Relaxed structures from a DFT study of Al on Si's site near the interface of SiO2 on the polar faces of Al0.25Ga0.75N

They can include metastable forms and reference structures, such as a clean host or a free molecule. Learned potentials proposed many of the starting structures, and made any amorphous part.

A periodic cell (Al21Ga59H6N75O73Si32, charge +1), relaxed in r2SCAN:
266
Lattice="11.4786 0 0 -0.4415 11.4701 0 0.8757 -0.6175 24.9292" pbc="T T T"
N 2.255 8.83 0.432
N 8.427 7.173 0.505
N 4.566 11.052 0.647
N 9.349 4.147 0.667
N 6.191 4.862 0.741
N 3.244 5.69 0.729
N 0.108 6.437 0.672
N 5.355 7.912 0.696
N 0.986 3.375 0.848
N 10.706 9.555 0.825
N 7.714 10.331 0.818
N 1.816 0.387 0.862
N 10.319 1.12 0.922
N 7.175 1.885 0.868
N 4.085 2.675 0.971
Ga 10.245 7.699 1.228
Ga 11.106 4.692 1.325
Ga 7.981 5.391 1.262
Ga 1.865 7.01 1.26
Ga 7.161 8.511 1.32
Ga 4.032 9.264 1.258
Al 1.001 10.038 1.301
Ga 6.757 0.085 1.413
Ga 3.672 0.842 1.356
Ga 8.967 2.389 1.409
Al 4.97 6.146 1.388
Al 9.43 10.843 1.428
Al 0.534 1.644 1.467
Ga 5.864 3.152 1.522
Ga 2.731 3.957 1.452
N 7.996 5.442 3.241
N 1.936 7.008 3.246
N 10.238 7.716 3.203
N 4.067 9.219 3.235
N 1.064 9.975 3.203
N 6.737 0.085 3.331
N 3.683 0.846 3.303
N 0.587 1.637 3.323
N 8.937 2.402 3.347
N 11.133 4.686 3.271
N 4.971 6.209 3.281
N 7.119 8.484 3.259
N 9.402 10.787 3.299
N 5.872 3.198 3.422
N 2.769 3.99 3.373
Ga 1.904 0.321 3.898
Ga 10.284 1.117 3.935
Ga 9.36 4.208 3.928
Al 6.285 4.971 3.934
Al 3.225 5.744 3.916
Ga 0.128 6.476 3.875
Ga 8.48 7.217 3.893
Al 5.389 7.979 3.88
Al 2.342 8.751 3.895
Ga 10.741 9.495 3.867
Ga 7.63 10.266 3.936
Ga 4.533 11.014 3.944
Ga 7.18 1.877 3.99
Ga 4.084 2.651 3.966
Ga 0.989 3.432 3.955
N 1.913 0.341 5.833
N 6.302 4.975 5.823
N 3.209 5.759 5.814
N 0.164 6.454 5.844
N 8.5 7.248 5.841
N 5.39 8.028 5.785
N 2.38 8.74 5.813
N 10.752 9.516 5.809
N 10.294 1.115 5.864
N 7.17 1.843 5.914
N 4.091 2.651 5.895
N 0.97 3.448 5.881
N 9.421 4.217 5.87
N 7.601 10.311 5.88
N 4.574 11.01 5.897
Al 1.905 6.986 6.429
Al 6.746 0.091 6.495
Ga 3.676 0.845 6.493
Ga 0.591 1.627 6.479
Ga 8.962 2.404 6.468
Ga 5.875 3.19 6.503
Ga 2.758 3.963 6.466
Al 11.161 4.702 6.459
Ga 8.06 5.466 6.52
Ga 4.988 6.248 6.515
Ga 10.282 7.745 6.458
Ga 7.154 8.507 6.503
Al 4.117 9.255 6.465
Ga 1.034 10.03 6.466
Ga 9.411 10.785 6.456
N 11.174 4.68 8.341
N 1.921 6.971 8.325
N 6.754 0.117 8.384
N 3.664 0.897 8.441
N 0.64 1.589 8.418
N 8.969 2.395 8.384
N 2.804 3.927 8.398
N 10.268 7.779 8.399
N 4.166 9.239 8.376
N 1.059 10.099 8.429
N 9.431 10.779 8.386
N 5.855 3.233 8.451
N 8.03 5.451 8.468
N 5.05 6.253 8.506
N 7.125 8.49 8.461
Ga 0.112 6.477 8.947
Ga 2.372 8.762 8.937
Al 1.949 0.381 9.044
Ga 10.303 1.113 8.982
Ga 7.201 1.918 9.036
Al 4.11 2.686 8.96
Ga 1.025 3.405 9.039
Ga 9.411 4.177 9.029
Ga 3.261 5.695 9.043
Ga 7.652 10.291 9.005
Ga 4.557 11.054 9.033
Al 6.318 4.956 9.137
Ga 8.509 7.249 9.1
Ga 10.764 9.544 9.072
Al 5.417 8.018 9.155
N 4.091 2.735 10.801
N 10.31 1.135 10.884
N 9.44 4.118 10.943
N 0.154 6.51 10.863
N 2.363 8.699 10.885
N 7.7 10.306 10.917
N 1.992 0.406 10.99
N 7.26 1.93 10.985
N 1.002 3.331 10.981
N 3.201 5.733 11.028
N 8.54 7.259 11.034
N 4.548 11.043 11.012
N 6.332 4.936 11.088
N 5.353 8.094 11.142
N 10.823 9.591 11.066
Al 1.872 6.963 11.227
Ga 6.804 0.127 11.527
Ga 3.805 1.002 11.51
Ga 11.208 4.693 11.519
Ga 1.168 10.073 11.53
Ga 9.44 10.849 11.538
Al 0.562 1.569 11.555
Al 9.026 2.381 11.564
Ga 5.826 3.094 11.602
Ga 2.753 3.902 11.673
Ga 8.172 5.429 11.664
Ga 10.327 7.754 11.742
Ga 7.23 8.554 11.681
Al 3.962 9.361 11.667
Ga 4.99 6.223 11.765
O 5.091 2.002 13.071
O 2.819 9.845 13.111
O 11.762 1.033 13.189
H 2.799 3.773 13.194
O 11.461 5.191 13.247
O 7.002 -0.059 13.296
O 9.316 2.146 13.256
H 10.545 7.88 13.254
O 8.763 5.375 13.371
O 7.601 8.927 13.441
O 5.043 5.969 13.577
O 9.171 11.056 13.689
Si 10.339 1.123 13.953
Si 7.6 10.426 14.011
Si 10.154 5.295 14.173
O 3.337 7.703 14.456
Si 3.161 9.297 14.64
Si 5.28 2.281 14.677
O 6.496 3.393 14.758
Si 4.198 6.383 14.877
O 4.597 9.957 14.924
O 10.181 4.008 15.145
O 10.226 6.561 15.22
O 3.846 2.774 15.265
O 3.065 5.275 15.258
O 10.655 1.492 15.499
O 5.659 0.991 15.578
O 1.202 3.258 15.569
O 7.106 10.535 15.555
Si 2.715 3.793 15.806
O 2.1 9.571 15.819
Si 5.541 10.9 15.832
O 7.861 5.641 15.895
Si 11.12 3.001 15.953
Si 7.212 4.122 16.03
O 5.14 6.705 16.195
Si 9.06 6.727 16.308
O 8.823 8.345 16.517
O 11.153 9.69 16.649
O 8.199 3.071 16.76
O 5.957 4.359 17.044
Si 1.198 9.389 17.167
Si 9.701 9.448 17.341
O 2.773 3.886 17.415
O 5.167 10.484 17.35
O 10.717 3.218 17.524
Si 5.652 5.88 17.514
O 8.885 10.832 17.605
O 9.514 6.27 17.801
O 1.319 7.962 17.921
Si 9.174 3.089 18.064
O 1.701 10.521 18.251
O 6.936 6.379 18.389
O 4.404 5.763 18.525
Si 3.356 4.575 18.717
O 10.094 8.966 18.849
Si 8.787 0.136 18.937
O 9.094 1.703 18.867
Si 8.406 5.869 18.922
Si 5.277 10.988 18.86
O 4.764 0.816 19.061
O 8.616 4.258 19.059
O 7.214 -0.038 19.175
Al 1.174 6.941 19.29
O 2.031 5.324 19.405
O 3.922 3.375 19.605
Si 1.991 -0.37 19.753
O 2.298 1.232 19.771
Si 3.817 1.809 19.917
O 4.878 9.757 19.887
Si 10.208 9.837 20.218
O 9.051 10.954 20.244
O 2.559 6.477 20.297
O 8.666 6.603 20.333
O 11.292 6.67 20.256
O 11.601 10.653 20.34
O 2.632 10.527 20.836
Si 10.021 7.098 21.086
O 10.041 8.707 21.344
Si 4.031 9.867 21.254
O 4.383 1.79 21.426
O 5.437 -0.51 22.185
O 3.695 8.624 22.23
Si 5.138 1.122 22.627
O 9.982 6.426 22.591
O 1.562 7.3 23.205
O 6.059 8.606 23.189
O 6.447 1.742 23.294
O 5.256 3.985 23.316
O 11.412 4.278 23.262
O 10.146 1.897 23.364
O 8.701 4.029 23.35
O 2.697 4.631 23.361
O 7.333 6.215 23.424
O 1.48 0.856 23.48
O 4.661 6.498 23.502
Si 2.692 8.367 23.527
O 7.674 10.872 23.474
Ga 1.151 5.559 23.634
O 8.638 8.32 23.563
O 2.038 9.874 23.585
O 10.265 10.346 23.595
Ga 6.974 3.629 23.738
Si 8.874 6.739 23.71
Ga 5.983 10.305 23.712
O 4.03 0.721 23.758
Si 10.153 3.443 23.776
Ga 11.219 0.583 23.879
Si 4.151 4.988 23.864
Si 6.085 7.186 23.856
Si 2.639 -0.06 24.048
Si 8.797 9.85 23.972
H 11.531 9.022 24.733
H 8.02 1.227 24.772
H 1.903 2.759 24.752
H 5.013 2.114 24.889

A periodic cell (Al21Ga59H6N75O73Si32, charge +2, net moment 1 μB), relaxed in r2SCAN:
266
Lattice="11.4786 0 0 -0.4415 11.4701 0 0.8757 -0.6175 24.9292" pbc="T T T"
N 2.243 8.842 0.413
N 8.407 7.201 0.521
N 4.551 11.069 0.641
N 9.335 4.163 0.655
N 6.182 4.878 0.733
N 3.234 5.706 0.713
N 0.094 6.452 0.661
N 5.342 7.928 0.689
N 1.798 0.396 0.849
N 0.973 3.387 0.833
N 10.693 9.569 0.806
N 7.7 10.338 0.79
N 10.303 1.129 0.904
N 7.163 1.899 0.855
N 4.074 2.693 0.969
Ga 1.856 7.024 1.246
Ga 10.233 7.715 1.223
Ga 4.016 9.279 1.247
Ga 3.655 0.859 1.346
Ga 11.092 4.703 1.313
Ga 7.968 5.403 1.26
Ga 7.14 8.531 1.325
Al 0.988 10.048 1.287
Ga 6.746 0.1 1.398
Ga 8.954 2.401 1.394
Ga 2.717 3.973 1.439
Al 4.958 6.159 1.379
Al 9.415 10.853 1.412
Al 0.518 1.656 1.453
Ga 5.853 3.166 1.515
N 7.983 5.455 3.233
N 1.923 7.021 3.232
N 10.226 7.729 3.194
N 4.053 9.233 3.224
N 1.049 9.987 3.19
N 6.725 0.1 3.316
N 3.667 0.861 3.293
N 0.573 1.651 3.309
N 8.923 2.417 3.331
N 11.12 4.7 3.258
N 4.959 6.222 3.271
N 7.103 8.5 3.254
N 9.387 10.799 3.281
N 5.86 3.212 3.414
N 2.756 4.005 3.361
Ga 1.889 0.334 3.883
Ga 10.268 1.132 3.913
Ga 0.976 3.448 3.939
Ga 9.348 4.222 3.916
Al 6.272 4.984 3.925
Al 3.213 5.758 3.905
Ga 0.117 6.488 3.861
Ga 8.466 7.229 3.879
Al 5.374 7.991 3.869
Al 2.327 8.763 3.88
Ga 10.726 9.509 3.852
Ga 7.615 10.281 3.921
Ga 4.519 11.029 3.926
Ga 7.167 1.893 3.976
Ga 4.071 2.667 3.953
N 1.898 0.354 5.823
N 10.276 1.132 5.841
N 6.29 4.987 5.814
N 3.196 5.773 5.804
N 0.153 6.465 5.832
N 8.484 7.256 5.826
N 5.378 8.039 5.772
N 2.365 8.752 5.8
N 10.733 9.528 5.796
N 7.157 1.86 5.902
N 4.08 2.667 5.885
N 0.958 3.466 5.867
N 9.408 4.233 5.858
N 7.585 10.323 5.861
N 4.56 11.023 5.881
Ga 0.571 1.647 6.449
Al 11.146 4.716 6.448
Al 1.892 6.997 6.416
Ga 10.264 7.75 6.431
Al 4.106 9.266 6.441
Ga 1.017 10.039 6.439
Ga 9.39 10.804 6.426
Al 6.733 0.106 6.469
Ga 3.666 0.862 6.47
Ga 8.95 2.422 6.451
Ga 5.864 3.206 6.495
Ga 2.746 3.977 6.452
Ga 8.046 5.476 6.511
Ga 4.977 6.259 6.501
Ga 7.144 8.518 6.483
N 11.158 4.695 8.334
N 1.909 6.985 8.32
N 6.742 0.13 8.355
N 3.651 0.911 8.429
N 0.616 1.615 8.387
N 8.961 2.417 8.368
N 2.796 3.942 8.389
N 10.246 7.775 8.372
N 7.121 8.499 8.442
N 4.157 9.245 8.354
N 1.034 10.104 8.414
N 9.403 10.805 8.357
N 5.846 3.249 8.451
N 8.015 5.459 8.464
N 5.043 6.261 8.492
Al 4.101 2.705 8.947
Ga 0.098 6.49 8.933
Ga 2.369 8.775 8.907
Al 1.917 0.403 8.97
Ga 10.285 1.133 8.959
Ga 7.197 1.926 9.012
Ga 1.015 3.425 9.018
Ga 9.396 4.193 9.03
Ga 3.256 5.709 9.029
Ga 10.71 9.543 9.001
Ga 7.629 10.305 8.982
Ga 4.555 11.056 8.992
Al 6.307 4.974 9.141
Ga 8.493 7.251 9.091
Al 5.418 8.023 9.13
N 4.084 2.734 10.805
N 1.938 0.411 10.921
N 10.303 1.154 10.868
N 7.272 1.933 10.949
N 0.145 6.527 10.855
N 2.352 8.737 10.881
N 7.67 10.322 10.896
N 1.002 3.352 10.963
N 9.43 4.138 10.956
N 3.196 5.758 11.016
N 8.534 7.256 11.031
N 10.744 9.581 10.992
N 4.538 11.043 10.973
N 6.319 4.964 11.116
N 5.37 8.094 11.099
Al 1.865 6.987 11.198
Ga 3.752 0.967 11.343
Ga 1.063 10.073 11.29
Ga 6.779 0.153 11.525
Al 0.546 1.599 11.527
Ga 11.208 4.709 11.505
Ga 9.406 10.87 11.494
Al 9.019 2.393 11.556
Ga 5.848 3.108 11.576
Ga 2.75 3.923 11.665
Ga 8.17 5.444 11.7
Ga 10.308 7.759 11.728
Ga 7.231 8.564 11.659
Al 4.009 9.341 11.654
Ga 4.969 6.259 11.781
O 5.346 2.076 13.058
O 11.779 1.111 13.179
H 2.808 3.843 13.187
O 11.46 5.18 13.246
H 10.559 7.895 13.237
O 3.189 9.607 13.201
O 6.977 -0.139 13.284
O 9.306 2.166 13.26
O 8.766 5.405 13.431
O 7.673 8.91 13.418
O 4.901 6.248 13.616
O 9.199 11.081 13.627
Si 10.352 1.149 13.934
Si 7.646 10.413 13.973
Si 10.173 5.262 14.191
Si 5.408 2.307 14.652
Si 3.326 9.317 14.778
O 6.54 3.483 14.908
O 3.879 2.674 15.063
Si 4.205 6.391 15.055
O 3.291 7.742 15.104
O 10.238 3.975 15.171
O 4.713 9.956 15.229
O 3.131 5.198 15.347
O 10.302 6.492 15.307
O 10.69 1.474 15.502
O 7.263 10.56 15.544
O 5.826 1.045 15.572
O 2.063 9.954 15.647
O 1.28 3.229 15.671
Si 2.848 3.666 15.798
Si 5.731 10.984 15.923
Si 11.188 2.968 15.969
Si 7.279 4.009 16.243
O 8.03 5.495 16.162
O 5.289 6.492 16.302
Si 9.191 6.609 16.444
O 11.031 9.878 16.606
O 8.894 8.191 16.723
O 8.268 2.891 16.886
Si 1.13 9.799 16.928
O 6.086 4.21 17.327
O 3.219 3.546 17.354
Si 9.67 9.437 17.438
O 0.374 7.393 17.459
O 5.492 10.727 17.492
O 10.789 3.229 17.559
O 1.448 8.154 17.565
Si 5.645 5.725 17.697
O 8.716 10.692 17.802
O 9.767 6.106 17.989
Si 9.281 2.947 18.154
O 1.631 10.597 18.231
O 6.993 6.255 18.535
Si 3.128 4.536 18.617
O 1.665 5.19 18.637
O 4.302 5.684 18.596
Al 11.648 5.98 18.699
O 10.27 8.951 18.871
Si 5.782 -0.251 18.993
O 9.366 1.575 18.98
O 4.736 0.994 19.091
Si 8.44 5.733 19.07
Si 8.794 0.078 19.155
O 8.723 4.136 19.151
O 7.234 0.229 19.496
Si 1.974 -0.327 19.782
O 2.247 1.26 19.799
O 3.538 3.518 19.807
O 4.908 9.904 19.899
Si 3.723 1.937 19.974
O 11.319 6.306 20.332
Si 10.303 9.753 20.297
O 8.734 6.543 20.42
O 9.031 10.742 20.39
O 11.59 10.715 20.374
O 2.627 10.529 20.8
Si 10.133 6.949 21.175
O 10.311 8.55 21.347
Si 4.036 9.913 21.256
O 4.362 1.855 21.451
O 5.405 -0.467 22.21
O 3.707 8.646 22.201
Si 5.115 1.17 22.645
O 10.031 6.372 22.694
O 1.586 7.292 23.163
O 6.068 8.63 23.186
O 6.436 1.767 23.305
O 5.263 4.017 23.297
O 8.697 4.038 23.328
O 11.436 4.241 23.256
O 2.7 4.652 23.335
O 10.119 1.9 23.354
O 7.336 6.241 23.423
O 1.463 0.857 23.456
O 4.657 6.522 23.486
O 8.674 8.336 23.494
Si 2.697 8.376 23.502
O 10.248 10.362 23.544
O 7.66 10.887 23.455
Ga 1.145 5.557 23.637
O 2.051 9.889 23.555
Ga 6.973 3.646 23.739
Si 8.869 6.761 23.74
Ga 5.97 10.33 23.713
O 4.003 0.766 23.767
Si 10.145 3.448 23.766
Si 4.15 5.008 23.849
Ga 11.203 0.593 23.863
Si 6.08 7.208 23.851
Si 8.786 9.863 23.945
Si 2.625 -0.047 24.039
H 1.888 2.771 24.737
H 11.518 9.031 24.713
H 8.007 1.244 24.76
H 5.005 2.135 24.888

A periodic cell (Al21Ga59H6N75O73Si32, net moment 1 μB), relaxed in r2SCAN:
266
Lattice="11.4786 0 0 -0.4415 11.4701 0 0.8757 -0.6175 24.9292" pbc="T T T"
N 2.272 8.828 0.434
N 8.455 7.173 0.481
N 4.585 11.049 0.637
N 9.365 4.144 0.671
N 6.209 4.862 0.738
N 3.263 5.694 0.732
N 0.125 6.437 0.669
N 5.38 7.908 0.69
N 10.724 9.555 0.828
N 7.734 10.328 0.812
N 1.834 0.388 0.871
N 10.337 1.12 0.925
N 7.192 1.883 0.868
N 1.004 3.377 0.851
N 4.103 2.677 0.969
Ga 7.999 5.397 1.25
Ga 10.261 7.697 1.221
Ga 4.054 9.261 1.248
Ga 3.692 0.84 1.349
Ga 11.122 4.695 1.322
Ga 1.881 7.011 1.256
Ga 7.187 8.505 1.304
Al 1.019 10.039 1.3
Ga 6.773 0.079 1.403
Ga 8.985 2.387 1.409
Al 4.99 6.147 1.384
Al 9.447 10.843 1.425
Al 0.552 1.645 1.468
Ga 5.882 3.153 1.52
Ga 2.75 3.96 1.45
N 8.013 5.448 3.237
N 1.953 7.012 3.246
N 10.255 7.72 3.201
N 4.086 9.222 3.231
N 1.081 9.978 3.204
N 6.755 0.087 3.326
N 3.702 0.849 3.3
N 0.605 1.641 3.325
N 8.954 2.405 3.348
N 11.15 4.69 3.271
N 4.989 6.213 3.28
N 7.139 8.486 3.251
N 9.42 10.79 3.298
N 5.89 3.202 3.422
N 2.787 3.994 3.373
Ga 1.922 0.325 3.898
Ga 10.302 1.12 3.937
Ga 9.376 4.213 3.927
Al 6.304 4.976 3.932
Al 3.243 5.749 3.916
Ga 0.144 6.481 3.875
Ga 8.499 7.222 3.893
Al 5.409 7.984 3.877
Al 2.36 8.755 3.895
Ga 10.759 9.498 3.868
Ga 7.647 10.268 3.934
Ga 4.551 11.017 3.942
Ga 7.197 1.878 3.989
Ga 4.102 2.654 3.967
Ga 1.006 3.437 3.956
N 1.93 0.348 5.834
N 6.319 4.983 5.822
N 3.225 5.768 5.814
N 0.18 6.462 5.846
N 8.518 7.257 5.844
N 5.408 8.036 5.784
N 2.398 8.748 5.813
N 10.77 9.523 5.811
N 10.312 1.121 5.866
N 7.186 1.849 5.914
N 4.107 2.659 5.895
N 0.986 3.455 5.882
N 9.437 4.225 5.87
N 7.618 10.318 5.881
N 4.592 11.017 5.897
Al 1.922 6.995 6.432
Al 6.763 0.098 6.5
Ga 3.692 0.852 6.498
Ga 0.609 1.634 6.487
Ga 8.979 2.411 6.471
Ga 5.893 3.199 6.506
Ga 2.774 3.972 6.47
Al 11.178 4.712 6.463
Ga 8.077 5.475 6.526
Ga 5.005 6.257 6.519
Ga 10.3 7.755 6.469
Ga 7.172 8.515 6.51
Al 4.135 9.263 6.47
Ga 1.051 10.039 6.474
Ga 9.43 10.791 6.463
N 11.19 4.693 8.343
N 1.936 6.983 8.325
N 6.77 0.127 8.389
N 3.681 0.907 8.443
N 0.659 1.598 8.423
N 8.986 2.406 8.385
N 2.818 3.939 8.4
N 10.287 7.793 8.412
N 4.182 9.25 8.38
N 1.078 10.112 8.435
N 9.451 10.788 8.391
N 5.872 3.247 8.451
N 8.044 5.464 8.473
N 5.066 6.265 8.509
N 7.142 8.501 8.468
Ga 2.386 8.773 8.949
Ga 10.319 1.122 8.992
Ga 7.217 1.931 9.042
Al 4.125 2.697 8.963
Ga 9.428 4.189 9.035
Ga 0.131 6.488 8.961
Ga 7.672 10.303 9.017
Ga 4.571 11.066 9.045
Al 1.968 0.392 9.065
Ga 1.038 3.417 9.051
Al 6.332 4.97 9.148
Ga 3.275 5.708 9.052
Ga 8.527 7.261 9.116
Ga 10.788 9.56 9.098
Al 5.432 8.03 9.166
N 4.106 2.753 10.796
N 10.324 1.149 10.89
N 9.453 4.133 10.942
N 0.171 6.522 10.877
N 2.379 8.709 10.889
N 7.722 10.321 10.926
N 2.015 0.424 11.005
N 7.274 1.947 10.987
N 1.01 3.346 10.989
N 3.215 5.748 11.031
N 8.557 7.273 11.049
N 4.56 11.058 11.022
N 6.343 4.955 11.099
N 10.851 9.613 11.09
Al 1.889 6.977 11.248
N 5.367 8.11 11.151
Ga 6.821 0.141 11.53
Ga 3.829 1.031 11.546
Ga 11.215 4.705 11.546
Al 0.576 1.58 11.57
Al 9.043 2.399 11.57
Ga 5.837 3.111 11.609
Ga 1.205 10.092 11.594
Ga 9.46 10.868 11.575
Ga 2.766 3.916 11.678
Ga 8.186 5.439 11.683
Ga 7.245 8.571 11.695
Al 3.972 9.375 11.675
Ga 4.998 6.239 11.796
Ga 10.348 7.771 11.76
O 5.083 2.011 13.06
O 2.76 9.878 13.1
O 11.764 1.024 13.193
H 2.813 3.787 13.194
O 7.007 -0.032 13.296
O 9.34 2.173 13.256
O 11.447 5.205 13.27
H 10.56 7.897 13.271
O 8.763 5.337 13.383
O 7.602 8.954 13.452
O 5.028 6.008 13.604
O 9.165 11.084 13.707
Si 10.351 1.153 13.981
Si 7.592 10.452 14.03
Si 10.147 5.3 14.215
O 3.31 7.734 14.425
Si 3.113 9.323 14.644
Si 5.239 2.327 14.677
O 6.45 3.443 14.751
Si 4.145 6.401 14.899
O 4.552 10.004 14.884
O 3.8 2.81 15.216
O 10.189 4.035 15.203
O 3.014 5.286 15.226
O 10.164 6.609 15.2
O 10.655 1.527 15.512
O 5.633 1.029 15.561
O 1.213 3.207 15.649
O 7.057 10.557 15.56
O 2.065 9.598 15.819
Si 5.49 10.936 15.818
Si 2.698 3.826 15.868
O 7.807 5.697 15.874
Si 11.123 3.035 16.033
Si 7.155 4.183 16.034
O 5.045 6.727 16.241
Si 9.001 6.788 16.292
O 8.8 8.421 16.462
O 8.143 3.121 16.75
O 11.136 9.77 16.66
O 5.907 4.404 17.05
Si 1.171 9.392 17.19
O 0.5 5.48 17.253
Si 9.675 9.507 17.318
O 5.088 10.531 17.329
O 2.938 3.875 17.439
O 10.64 3.107 17.589
Si 5.556 5.899 17.574
O 8.86 10.895 17.597
O 9.405 6.368 17.801
O 1.254 7.988 17.926
Si 9.087 3.095 18.078
O 1.722 10.535 18.253
O 6.863 6.418 18.411
O 4.369 5.792 18.634
Al 0.829 6.447 18.704
Si 3.223 4.652 18.821
O 10.021 8.989 18.82
Si 5.657 -0.467 18.85
O 8.905 1.729 18.91
Si 8.335 5.914 18.927
Si 8.734 0.138 18.951
O 8.56 4.302 19.046
O 4.761 0.863 19.087
O 7.175 -0.141 19.19
O 1.995 5.39 19.472
Si 1.978 -0.36 19.749
O 3.853 3.428 19.693
O 2.284 1.24 19.779
Si 3.784 1.862 19.93
O 4.788 9.76 19.855
O 11.284 6.639 20.125
Si 10.197 9.839 20.19
O 9.036 10.963 20.245
O 8.64 6.623 20.346
O 11.572 10.685 20.307
O 2.587 10.555 20.889
Si 10.067 7.082 21.005
Si 3.991 9.882 21.244
O 10.081 8.693 21.309
O 4.355 1.787 21.449
O 5.45 -0.513 22.163
O 3.706 8.645 22.249
O 10.026 6.428 22.548
Si 5.144 1.114 22.615
O 1.587 7.288 23.201
O 6.087 8.603 23.187
O 6.454 1.734 23.288
O 5.271 3.977 23.327
O 11.433 4.26 23.274
O 10.153 1.887 23.376
O 8.717 4.02 23.35
O 2.715 4.636 23.369
O 7.368 6.215 23.412
O 1.504 0.868 23.498
O 4.693 6.493 23.497
O 8.668 8.322 23.549
Si 2.697 8.37 23.527
O 7.691 10.872 23.477
Ga 1.16 5.554 23.619
O 2.019 9.865 23.613
O 10.288 10.346 23.599
Ga 6.99 3.616 23.727
Si 8.918 6.74 23.664
Ga 5.994 10.306 23.687
O 4.061 0.687 23.771
Si 10.167 3.435 23.778
Si 6.119 7.181 23.846
Ga 11.241 0.581 23.875
Si 4.171 4.989 23.864
Si 8.817 9.849 23.962
Si 2.655 -0.066 24.054
H 11.549 9.026 24.736
H 8.039 1.226 24.772
H 1.92 2.758 24.755
H 5.033 2.116 24.886
